Computed values

Task: estimate the LDA result for the Ca-Ti-Pd compound CaTiPd2 in P4/mmm (cell parameters taken from CaTiNi2) (remark: doubtful).
Answer: average vF 2.830 10⁵ m/s

Q: What does r2SCAN give for the Sc-Zr-Ru-Zn compound ScZrRuZn in F-43m (remark: doubtful)?
A: The average vF is 3.748 10⁵ m/s.